Simulation summary

Cu₅Pt₄Co₃ [P3m1]; EAM (force field) (remark: without LO-TO splitting); highest zone-center phonon 291 cm⁻¹
HfSiSe [P4/nmm], +1% biaxial strain in the (100) plane; PET-OMat-S (machine-learned potential) (remark: without LO-TO splitting); highest zone-center phonon 327 cm⁻¹